According to PET-OMat-S (machine-learned potential), NiPtAl₁₂ in P-1, triclinic has a volume of 15.5 Å³ per atom.

At the r2SCAN level, BaTiRuO6 in P-31m (at 3 GPa) shows a volume of 14.1 Å³ per atom.

According to SevenNet-0 (machine-learned potential), Rb₂LaLuTe₄ in P2/m, monoclinic has a volume of 39.4 Å³ per atom.

According to MACE-MPA-0 (machine-learned potential), ordered Cd₀.₂₅Zn₀.₇₅Pt in I4/mmm, tetragonal has a volume of 15.3 Å³ per atom.

According to SevenNet-0 (machine-learned potential), Sr₂IrCoSi₂ in P-4m2, tetragonal (remark: doubtful: it relaxed to a cell whose proportions differ from the given one's by over 8%) has a volume of 22.5 Å³ per atom.

At the PBEsol level, TaNiAgAl in F-43m, cubic shows a volume of 14.6 Å³ per atom.

At the PBEsol level, CaV2O6 in C2/m (-0.5% uniaxial strain along [010]) shows a volume of 14.6 Å³ per atom.

According to SevenNet-0 (machine-learned potential), CrTiNbN₃ in P3m1, trigonal (+1.5% biaxial strain parallel to (10-10)) has a volume of 10.0 Å³ per atom.